Computed values

C2 Mo1 Si1 Ti2 [P-6m2] by PET-OMat-S (machine-learned potential) → frequency of the lowest Γ-point optical mode (negative values denote imaginary frequencies) 76.66 cm-1